Calculated properties

Task: estimate the r2SCAN+D3(BJ)-ATM result for ZnLiRbO$_2$ (I$\bar{4}$m2, tetragonal).
Answer: total (electronic + ionic) dielectric constant 11.2

Measurements on unstrained Co2Si (Pnma) find a band gap of 0 eV (metallic, no gap).
Q: What does HSE06 give for Co$_2$Si (Fm$\bar{3}$m, cubic) (biaxially strained by +2% in the (001) plane, cell otherwise fixed)?
A: The calculated E$_{gap}$ is 0.00 eV.

Task: estimate the PBEsol result for Hg$_3$Pb$_4$S$_6$Se (R3m, rhombohedral) (at 1 gigapascals) (remark: without LO-TO splitting).
Answer: top zone-centre optical mode 278 cm-1

Task: estimate the r²SCAN result for Al$_2$InAs$_3$ (Imm2, orthorhombic) (-3.6% (001) biaxial strain) (remark: without LO-TO splitting).
Answer: top zone-centre optical mode 378 cm-1

Q: What does BEEF-vdW give for NbGa3 (I4/mmm)?
A: The in-plane ρ$_0$ × λ (⊥ c) is 51.54 10⁻¹⁶ Ω m² and the out-of-plane (c-axis) ρλ product is 37.93 10⁻¹⁶ Ω m².

Q: What does MACE-MPA-0 (machine-learned potential) give for Ba2In2O5 (Ima2) (-1% biaxial strain in the (001) plane)?
A: The energy relative to the unstrained structure is 1.907 meV per atom and the mean in-plane stress (negative in compression) is -1.736 GPa.

Task: estimate the r²SCAN result for ZrTeH2 (R3m).
Answer: calculated smallest valence-to-conduction band gap at the same k-point 0.878 eV

Q: What does TM give for CdBa$_2$H$_6$ (P$\bar{3}$m1, trigonal)?
A: The ΔE$_f$ is -0.41 eV/atom.